First-principles data

GGA-PBE run on ordered In0.5Ga0.25Al0.25As (#25) finished: theoretical density = 4.911 g/cm³, average distance from each atom to its closest neighbor = 2.545 Å, a-axis length = 4.211 Å, cell parameter along the b axis = 8.422 Å, cell parameter along the c axis = 5.970 Å, mean bond length between the As site and its 4 nearest neighbours = 2.583 Å
GGA-PBE run on BiRuO3 (#160) finished: theoretical density = 8.902 g/cm³, average distance from each atom to its closest neighbor = 2.066 Å, a-axis length = 5.787 Å, cell parameter along the c axis = 6.909 Å, mean bond length between the Ru site and its 6 nearest neighbours = 2.049 Å
GGA-PBE run on Ca2Zn3Se2Te3 (#160) finished: theoretical density = 4.258 g/cm³, average distance from each atom to its closest neighbor = 2.707 Å, a-axis length = 4.424 Å, cell parameter along the c axis = 56.40 Å, mean bond length between the Ca site and its 4 nearest neighbours = 2.878 Å
GGA-PBEsol run on Sr2PbTiO6 (#123) finished: theoretical density = 6.518 g/cm³, average distance from each atom to its closest neighbor = 2.149 Å, a-axis length = 5.725 Å, cell parameter along the c axis = 4.090 Å, mean bond length between the Pb site and its 6 nearest neighbours = 2.097 Å
GGA-PBEsol run on LaY3O6 (#155), R3 site ordering, fraction of unlike pairs = 38% finished: theoretical density = 5.587 g/cm³, average distance from each atom to its closest neighbor = 2.239 Å, a-axis length = 5.861 Å, cell parameter along the c axis = 30.07 Å
PBE+D3(BJ) run on PbZrN2 (#156) finished: theoretical density = 6.929 g/cm³, average distance from each atom to its closest neighbor = 2.133 Å, a-axis length = 3.519 Å, cell parameter along the c axis = 7.295 Å, mean bond length between the Zr site and its 4 nearest neighbours = 2.079 Å
r²SCAN run on Ga4Al3As7 (#8), Cm site ordering, fraction of unlike pairs = 43% finished: theoretical density = 4.599 g/cm³, average distance from each atom to its closest neighbor = 2.453 Å, a-axis length = 17.47 Å, cell parameter along the b axis = 4.014 Å, cell parameter along the c axis = 9.820 Å, lattice parameter β (conventional cell) = 112.0 deg
GGA-PBE run on CsCl-type RuSi finished: theoretical density = 8.438 g/cm³, average distance from each atom to its closest neighbor = 2.546 Å, a-axis length = 2.940 Å, shortest interatomic distance involving Ru = 2.546 Å [observed: density 8.5 g/cm³ (β, B2), a = 2.9 Å (α, CsCl type)]